First-principles data

With r2SCAN, we obtain for Ca5Ga2N4 [Cmce] a ∂Pa/∂T at constant strain at room temperature of 2.5 MPa/K, a b-axis thermal pressure coefficient at room temperature of 2.3 MPa/K and a c-axis thermal pressure coefficient at room temperature of 2.3 MPa/K. Calculations on Ni₃TeO₆ [R3, rhombohedral] with r2SCAN+U yield a ∂Pa/∂T at constant strain at room temperature of 4.0 MPa/K, a b-axis thermal pressure coefficient at room temperature of 4.0 MPa/K and a c-axis thermal pressure coefficient at room temperature of 3.9 MPa/K. With r2SCAN, we obtain for Cu₃Sn [P6₃/mmc, hexagonal] a ∂Pa/∂T at constant strain at room temperature of 6.8 MPa/K, a b-axis thermal pressure coefficient at room temperature of 6.8 MPa/K and a c-axis thermal pressure coefficient at room temperature of 7.1 MPa/K. With r2SCAN, we obtain for alpha-AgGaO2 [R-3m] a ∂Pa/∂T at constant strain at room temperature of 3.8 MPa/K, a b-axis thermal pressure coefficient at room temperature of 3.8 MPa/K and a c-axis thermal pressure coefficient at room temperature of 3.3 MPa/K. Calculations on stannite Cu₂ZnGeSe₄ [I-42m, tetragonal] with r2SCAN yield a ∂Pa/∂T at constant strain at room temperature of 2.0 MPa/K, a b-axis thermal pressure coefficient at room temperature of 2.0 MPa/K and a c-axis thermal pressure coefficient at room temperature of 2.1 MPa/K. With r2SCAN, we obtain for Ca5Ga3 [I4/mcm] a ∂Pa/∂T at constant strain at room temperature of 1.7 MPa/K, a b-axis thermal pressure coefficient at room temperature of 1.7 MPa/K and a c-axis thermal pressure coefficient at room temperature of 1.8 MPa/K. With r2SCAN+U, we obtain for Ba₄Mn₃O₁₀ [Cmce, orthorhombic] a ∂Pa/∂T at constant strain at room temperature of 3.7 MPa/K, a b-axis thermal pressure coefficient at room temperature of 4.2 MPa/K and a c-axis thermal pressure coefficient at room temperature of 3.2 MPa/K. With r2SCAN+U, we obtain for orthorhombic YCoO₃ a ∂Pa/∂T at constant strain at room temperature of 3.1 MPa/K, a b-axis thermal pressure coefficient at room temperature of 4.9 MPa/K and a c-axis thermal pressure coefficient at room temperature of 4.5 MPa/K. With r2SCAN, we obtain for Nb2AlC MAX phase [P63/mmc] a ∂Pa/∂T at constant strain at room temperature of 3.5 MPa/K, a b-axis thermal pressure coefficient at room temperature of 3.5 MPa/K and a c-axis thermal pressure coefficient at room temperature of 3.3 MPa/K. Calculations on MgZnSe2 [P-4m2] with r2SCAN+rVV10 yield a ∂Pa/∂T at constant strain at room temperature of 1.1 MPa/K, a b-axis thermal pressure coefficient at room temperature of 1.1 MPa/K and a c-axis thermal pressure coefficient at room temperature of 1.0 MPa/K. Calculations on Zr5Sb4 [P63/mcm] with r2SCAN yield a ∂Pa/∂T at constant strain at room temperature of 3.4 MPa/K, a b-axis thermal pressure coefficient at room temperature of 3.4 MPa/K and a c-axis thermal pressure coefficient at room temperature of 4.0 MPa/K. With r2SCAN, we obtain for paramelaconite (Cu₄O₃) a ∂Pa/∂T at constant strain at room temperature of 1.8 MPa/K, a b-axis thermal pressure coefficient at room temperature of 1.8 MPa/K and a c-axis thermal pressure coefficient at room temperature of 1.6 MPa/K.